Computed values

L12 MnPt3, (111) surface, 8.9 Å thick / revPBE (remark: doubtful) / density of states within about 0.2 eV of the Fermi level: 0.948 states/eV per atom
tetragonal tungsten silicide (space group I4/mmm, #139), (110) surface, 13.7 Å thick / PW91 / density of states within about 0.2 eV of the Fermi level: 0.468 states/eV per atom